DFT results

formula & system & method & energy to give off solid As by the RPA [eV per As atom] \\
\hline
CuAu-ordered Ga0.5Al0.5As & reaction: release_As & the RPA on a reaction (on r2SCAN's orbitals) & 0.84 \\